Simulation summary

Compound  Symmetry  Method  Remark  ΔE_mix vs. Immm Mg₆SiGe₂ and Immm Mg₆SiSn₂ [meV/atom]
Mg₆SiSnGe  Imm2, no. 44  GGA-PBE  doubtful: it includes the strain energy of another functional's geometry  6.160